Simulation summary

Crystal	Symmetry	Case	Method	Remark	Result
cyclo[CH(SiH2)CHCHCHCH] adsorbed on Si-terminated C54-TiSi2(111)	-	-	RPBE//rev-vdW-DF2	the same calculation in rev-vdW-DF2 missed its lab check	ΔE_form with SiH4, CH4 and H2 gases as the energy reference 6.85 eV
extra hydrogen atom in an interstitial position near the SiO2/SiC(1-100) boundary (4H polytype)	-	1.8 Å into the amorphous SiO2 from interface 1, bonded to 1 O at charge +1, bonded to 1 O at charge -1, Fermi level at the VBM of 4H-SiC, against H2 molecules	HISS	one site in one model; not checked against measurements	E_f (q = +1) -1.30 eV
CH3NCH adsorbed on the Co/Si termination of CoSi2(110)	-	-	r²SCAN+rVV10//rev-vdW-DF2	the same calculation in rev-vdW-DF2 missed its lab check	ΔE_form with CH4, NH3 and H2 gases as the energy reference 1.84 eV
Mo(PF3)4 adsorbed on Si-terminated Mo5Si3(110)	-	-	r²SCAN+rVV10//rev-vdW-DF2	the same calculation in rev-vdW-DF2 missed its lab check; some starts fell apart, so it may be short-lived	E_f (vs. Mo(s), HF(g), PH3(g), H2(g)) -9.81 eV
B2/θ-CuAl2(001) (Al-terminated)	-	-	RPBE//rev-vdW-DF2	the same calculation in rev-vdW-DF2 missed its lab check	ΔEf [BH3(g)/H2(g) reference] -0.69 eV
Al(acac)(CH3) adsorbed on Al-terminated RuAl(100)	-	acac: acetylacetonate	r²SCAN+rVV10//rev-vdW-DF2	the same calculation in rev-vdW-DF2 missed its lab check	E_f (vs. Al(s), CH4(g), H2O(g), H2(g)) 2.57 eV
Rh(CO)4 on CO/Rh(111) at a precoverage of 4.0 CO/nm²	-	1.01 nm² cell	optB88-vdW//rev-vdW-DF2	the same calculation in rev-vdW-DF2 missed its lab check on clean surfaces; a ligand is bound by another atom than usual	E_f (vs. Rh(s), CH4(g), H2O(g), H2(g)) 4.42 eV; E_ads − E_ads(clean surface), positive if weaker 0.09 eV
Cu	Fm-3m	Cu vacancy, in a larger cell of 256 sites	DFT (PBEsol)	the same calculation in r2SCAN missed its lab check on diffusion in compounds, but not in pure metals	formation energy 1.26 eV
fluorine interstitial (F_i) in amorphous Ga-Zn oxide with Ga:Zn = 1:5	-	at a site where it rests at charge -1 as a fluoride ion, with F bonded to Zn at 2.09 Å, Zn at 2.20 Å, Zn at 2.31 Å, Zn at 2.42 Å, Fermi level at the conduction band minimum, against ½F2	DD-PBE0	a learned potential made the glass; not checked against measurements; one site in one model	E_f (q = -1) -4.15 eV
molecular N2 trapped interstitially in an amorphous In/Ga/Zn oxide, In:Ga:Zn = 1:3:2	-	at a site beside a void where it rests at charge 0 as an N2 molecule, with N bonded to no metal, and N bonded to no metal, Fermi level at the conduction band minimum, against N2 gas	DD-PBE0	a learned potential made the glass; not checked against measurements; without dispersion; one site in one model	E_f (q = 0) 1.50 eV
F_O in a-InGaZnO4 (cooling rate 3 K/ps)	-	at an O site originally bonded to Zn at 1.99 Å, In at 2.03 Å, In at 2.05 Å, Fermi level at the conduction band minimum, against ½F2 and ½O2	HISS	a learned potential made the glass; not checked against measurements; one site in one model; the ion has left its site, so it's more like an interstitial near a neutral vacancy	E_f (q = -1) 0.16 eV
AlBr2 adsorbate on Al-terminated γ-TiAl (110)	-	-	RPBE//rev-vdW-DF2	the same calculation in rev-vdW-DF2 missed its lab check	formation energy referenced to solid Al and gas-phase HBr and H2 -3.05 eV
SiHCl* on Si-terminated HfSi(210) (cell axes b < c < a)	-	-	RPBE//rev-vdW-DF2	the same calculation in rev-vdW-DF2 missed its lab check	ΔE_form with SiH4, HCl and H2 gases as the energy reference -1.10 eV
CHCO adsorbed on Ru(10-15)	-	-	optB88-vdW//rev-vdW-DF2	the same calculation in rev-vdW-DF2 missed its lab check	ΔE_form with CH4, H2O and H2 gases as the energy reference 1.81 eV
CCF3 adsorbed on Ir(111)	-	-	r²SCAN+rVV10//rev-vdW-DF2	the same calculation in rev-vdW-DF2 missed its lab check	ΔE_form with CH4, HF and H2 gases as the energy reference 2.79 eV
NH2 on Cp-precovered Mo(110) (1.7 Cp/nm²)	-	1.75 nm² cell	r²SCAN+rVV10//rev-vdW-DF2	the same calculation in rev-vdW-DF2 missed its lab check on clean surfaces	ΔEf [NH3(g)/H2(g) reference] -1.22 eV
N on O's site in amorphous In2O3	-	at an O site originally bonded to In at 2.12 Å, In at 2.15 Å, In at 2.17 Å, In at 2.47 Å, Fermi level at the conduction band minimum, against ½N2 and ½O2	DD-PBE0	a learned potential made the glass; not checked against measurements, and a related check on crystals missed; one site in one model	E_f (q = -1) 3.91 eV
Cl on O's site in amorphous In-Ga-Zn oxide (In:Ga:Zn = 1:3:6)	-	at an O site originally bonded to Ga at 1.82 Å, Zn at 1.87 Å, Zn at 1.94 Å, Fermi level at the conduction band minimum, against ½Cl2 and ½O2	HSE06 (relaxed in HSE06)	a learned potential made the glass; not checked against measurements; one site in one model	E_f (q = +1) 2.33 eV
cyclo[CH(SiCl)CHCHCHCH] adsorbed on Si-terminated tetragonal MoSi2(112)	-	-	RPBE//rev-vdW-DF2	the same calculation in rev-vdW-DF2 missed its lab check; the surface itself rearranges	formation energy relative to HCl(g), SiH4(g), CH4(g) and H2(g) 5.63 eV
AlF2 on Pt(111)	-	-	optB88-vdW//rev-vdW-DF2	the same calculation in rev-vdW-DF2 missed its lab check	formation energy referenced to solid Al and gas-phase HF and H2 -4.64 eV
N_O in amorphous In-Ga-Zn-O (In:Ga:Zn = 1:4:1)	-	at an O site originally bonded to Ga at 1.88 Å, Ga at 1.89 Å, Ga at 2.00 Å, Fermi level at the conduction band minimum, against ½N2 and ½O2	r2SCAN meta-GGA	a learned potential made the glass; not checked against measurements, and a related check on crystals missed; one site in one model; may include the glass's own relaxation	E_f (q = -1) 3.59 eV
Ti(CH3C(CH2)CH3)CpCl2 adsorbed on Al-terminated Al3Ti(110)	-	-	rev-vdW-DF2	this method missed its lab check; some starts fell apart, so it may be short-lived	E_f (vs. Ti(s), CH4(g), HCl(g), H2(g)) 4.45 eV
interstitial-type O defect near the boundary of non-crystalline Al2O3 on non-crystalline InGaZnO4	-	2.3 Å into the amorphous Al2O3 from interface 1, bonded to 1 Al + 1 In + 1 O at charge +1, bonded to 2 Al + 1 In at charge -2, Fermi level at the VBM of amorphous InGaZnO4, against O2 molecules	r2SCAN meta-GGA	one site in one model; includes a wider rearrangement of the stack; not converged with the cell's size; not checked against measurements	E_f (q = 0) 0.79 eV; E_f (q = -2) 2.23 eV
Cl on O's site in amorphous In-Zn oxide (In:Zn = 1:3)	-	at an O site originally bonded to Zn at 1.92 Å, Zn at 1.96 Å, Zn at 1.99 Å, Zn at 2.02 Å, Fermi level at the conduction band minimum, against ½Cl2 and ½O2	HISS	a learned potential made the glass; not checked against measurements; one site in one model; includes a lasting rearrangement of the glass	E_f (q = +1) 0.87 eV